Computed values

r2SCAN run on Ba-Co-Ga compound BaCoGa₂ (Cmcm, no. 63) finished: electrons per atom (filled shells, Ba 5p) = 5.9, band centre from the Fermi level (filled shells, Ba 5p) = -13.86 eV, electrons per atom (filled shells, Co 3d) = 7.8, band centre from the Fermi level (filled shells, Co 3d) = -2.15 eV, electrons per atom (filled shells, Ga 4s) = 1.3, band centre from the Fermi level (filled shells, Ga 4s) = -6.27 eV
r2SCAN+rVV10 run on Ba-Al-Bi compound Ba₂AlBi₂ (Ibam, no. 72) finished: electrons per atom (filled shells, Ba 5p) = 6.0, band centre from the Fermi level (filled shells, Ba 5p) = -14.61 eV, electrons per atom (filled shells, Al 3p) = 2.0, electrons per atom (filled shells, Bi 6s) = 1.7, band centre from the Fermi level (filled shells, Bi 6s) = -11.21 eV, electrons per atom (filled shells, Bi 6p) = 4.3
r2SCAN+rVV10 run on K₂HgBr₂Cl₂ (Pbam, no. 55) finished: electrons per atom (filled shells, Cl 3p) = 5.7, band centre from the valence band top (filled shells, Cl 3p) = -1.73 eV
r2SCAN run on cesium rhodium oxide (Cs₄RhO₅) (I4, no. 79) finished: electrons per atom (filled shells, Cs 5p) = 5.9, band centre from the valence band top (filled shells, Cs 5p) = -8.06 eV, electrons per atom (filled shells, Rh 4d) = 6.5, band centre from the valence band top (filled shells, Rh 4d) = -4.56 eV, electrons per atom (filled shells, O 2p) = 5.0, band centre from the valence band top (filled shells, O 2p) = -1.98 eV
r2SCAN+rVV10 run on CsRb₄CuO₂Se (P4/mmm, no. 123) finished: electrons per atom (filled shells, Cs 5p) = 5.9, band centre from the valence band top (filled shells, Cs 5p) = -9.31 eV, electrons per atom (filled shells, Rb 4p) = 6.0, band centre from the valence band top (filled shells, Rb 4p) = -11.81 eV, electrons per atom (filled shells, Cu 3d) = 9.5, band centre from the valence band top (filled shells, Cu 3d) = -1.88 eV
r2SCAN run on La-Ir-Zn compound La₂IrZn₇ (P-4m2, no. 115) finished: electrons per atom (filled shells, Zn 3d) = 10, band centre from the Fermi level (filled shells, Zn 3d) = -7.34 eV
r2SCAN+rVV10 run on manganese palladium telluride (Mn₂PdTe₆) (P-31m, no. 162) finished: electrons per atom (filled shells, Te 5p) = 4.3, band centre from the Fermi level (filled shells, Te 5p) = -3.08 eV
r2SCAN run on Ba-Au-In compound Ba₂AuIn (P4/mmm, no. 123) finished: electrons per atom (filled shells, Ba 5p) = 6.0, band centre from the Fermi level (filled shells, Ba 5p) = -14.13 eV, electrons per atom (filled shells, Au 5d) = 9.9, band centre from the Fermi level (filled shells, Au 5d) = -4.12 eV, electrons per atom (filled shells, In 5s) = 1.7, band centre from the Fermi level (filled shells, In 5s) = -5.07 eV
r2SCAN run on barium aluminum iridium oxide (Ba₂AlIr₃O₁₂) (R-3m, no. 166) finished: electrons per atom (filled shells, Ba 5p) = 5.9, band centre from the Fermi level (filled shells, Ba 5p) = -12.56 eV, electrons per atom (filled shells, Al 3p) = 0.6, band centre from the Fermi level (filled shells, Al 3p) = -5.57 eV, electrons per atom (filled shells, Ir 5d) = 6.1, band centre from the Fermi level (filled shells, Ir 5d) = -4.96 eV
r2SCAN+rVV10 run on ordered Sr₀.₇₅Ca₀.₂₅HBr (P4mm, no. 99) finished: electrons per atom (filled shells, H 1s) = 1.7, band centre from the valence band top (filled shells, H 1s) = -0.84 eV, electrons per atom (filled shells, Br 4p) = 5.8, band centre from the valence band top (filled shells, Br 4p) = -2.12 eV
r2SCAN run on Ge₂ON₂ (Cmc2₁, no. 36) finished: electrons per atom (filled shells, N 2p) = 4.4, band centre from the valence band top (filled shells, N 2p) = -3.00 eV
r2SCAN run on vanadium aluminum boride (V₃AlB₄) (Pmmm, no. 47) finished: electrons per atom (filled shells, V 3d) = 4.0, band centre from the Fermi level (filled shells, V 3d) = -2.56 eV, electrons per atom (filled shells, Al 3p) = 2.2, band centre from the Fermi level (filled shells, Al 3p) = -4.02 eV, electrons per atom (filled shells, B 2p) = 2.6, band centre from the Fermi level (filled shells, B 2p) = -5.42 eV